Calculated properties

compound  symmetry  system  method  remark  result
Cs2Rb2AgAuP2  C2  -  PET-OMat-S+D3(BJ) (machine-learned potential)  -  Hill shear modulus 7.04 GPa; modulus of elasticity (Hill average) 18.94 GPa; Γ-point frequency of the computational cell's topmost phonon branch 294.2 cm-1; excess enthalpy over a mechanical mixture of Ama2 CsRbAuP and Ama2 CsRbAgP -2.367 meV per atom; isotropic Poisson ratio (VRH) 0.344; polycrystalline longitudinal elastic wave velocity v_l 2.393 km s⁻¹
SmNi2B2C(1 0 0)  I4/mmm  5.4 Å thick film  DFT-HSE06  -  calculated energy band gap 0.0 eV
orthorhombic CuGeO3  Pmma  -  AM05  not the ground state; doubtful: the moment doesn't fit the electron count, so bands are partly filled on this k-mesh  calculated occupied-unoccupied gap 0.000 eV
Zr4CN3  P4/mmm  -  DFT-PBEsol  -  formation energy -1.7 eV per atom
Ta4Cr7Mo  Cmm2  close dopant pair  DFT-HSE06  -  electronic DOS in a window of about ±0.4 eV centered on the Fermi energy 0.621 states/eV per atom
Cu4Ge  P4/nbm  -  WC  -  electronic DOS in a window of about ±0.4 eV centered on the Fermi energy 0.271 states/eV per atom
YZnPS  -  neutral P on the S site (PS) in a sheet, simulation box of 32 atoms  DFT-HSE06  doubtful: differences from other cells or methods may come from unequal k-meshes, smearings or other settings  highest spin moment of any atom 0.534 Bohr magnetons
ScCo  Pm-3m  (110) surface, 13.0 Å film  HSE03  -  net magnetization 0.4 μB/atom
HoOF  R-3m  (0001) surface, 18.8 Å film  DFT-PBEsol  -  EA 4.8 eV
InGa4PAs4  Imm2  (010) surface, 4.0 Å film  mTASK  -  calculated energy band gap 2.2 eV
TaIrCo(10-10)  P63/mmc  7.3 Å thick film  DFT-HSE06  doubtful: it includes the strain energy of another functional's geometry  surface energy 2.7 J/m^2
MgIrCoAl  F-43m  -  DFT-PBEsol  -  bulk modulus B 174 GPa
La6Rh2CoPt  R3  Pd at the Rh position (PdRh) (next to 1 Co and 6 La), 1 out of 8  optB88-vdW  -  electronic DOS in a window of about ±0.4 eV centered on the Fermi energy 0.733 states/eV per atom
Fr4Mg2Se3S  Cm  -  DFT-r2SCAN  -  electron band mass 0.24 m₀
B5P2AsSb2  C2  -  DFT-PBEsol  -  calculated largest energy gap near the Fermi level 0.976 eV; calculated occupied-unoccupied gap 0.976 eV
Mg8Bi(1 0 0)  I4/mmm  9.7 Å thick film  DFT-r2SCAN  -  average nearest-neighbor distance 3.143 Å; z_max − z_min of the slab's atomic positions 8.096 Å; shortest interatomic distance 3.115 Å
MgLa2Ir3Ge4  C222  Pb at the Ge position (PbGe) (site 1 of 3), 1 out of 12  r2SCAN+SOC  doubtful: it includes the strain energy of another functional's geometry  energy of substitution 1.7 eV
Mo6GaSi  Pm-3  In at the Si position (InSi), 1 out of 4  DFT-HSE06  -  energy of substitution 2.2 eV
TaNb4Se2S2  C2/m  neutral Se monovacancy (VSe), 27-atom simulation cell, with respect to the elemental phases  DFT-HSE06  doubtful: it includes the strain energy of another functional's geometry  ΔE_f 3.6 eV
Cu3Ti-type Cu3Sn(0 0 1)  -  9.6 Å thick film  r2SCAN+SOC  -  surface energy 0.9 J/m^2
GaAl3Sb4  Pmm2  neutral Sb on the Al site (SbAl) (site 2 of 2), simulation box of 32 atoms  r2SCAN+D3(BJ)  -  calculated largest energy gap near the Fermi level 0.234 eV; calculated occupied-unoccupied gap 0.227 eV
CoPtNi3Al3  P4mm  neutral Al vacancy (site 1 of 3), 32-atom cell, from the pure elements  r2SCAN+rVV10  -  ΔE_f 2.5 eV
Y2Ni2Sn  P2/m  -  DFT-HSE06  -  electronic DOS in a window of about ±0.4 eV centered on the Fermi energy 0.436 states/eV per atom
MgAu6In  P-6m2  neutral Au self-interstitial (Au_{i}), simulation box of 24 atoms  DFT-r2SCAN  -  electronic DOS in a window of about ±0.4 eV centered on the Fermi energy 0.278 states/eV per atom